Simulation summary

1. α-quartz SiO2(0001) with a bare, siloxane-reconstructed surface, etch step (*O)3SiF + HF(g) + H2O(g) → (*O)2SiF2 + *OH + H2O(g) (HF breaking the Si-O back bond, with H2O as the proton's relay; once the site has reacted with 1 HF), 1.44 nm² slab model: transition-state theory on rev-vdW-DF2//r²SCAN+rVV10 (remark: r2SCAN+rVV10 missed its lab check on barriers; the products lie above the transition state) log10(k/s⁻¹) for barrier crossing from the adsorbed state at 25 °C 1.3, log10(k/s⁻¹) for barrier crossing from the adsorbed state at 250 °C 5.5, log10(k/s⁻¹) for barrier crossing from the adsorbed state at 600 °C 7.7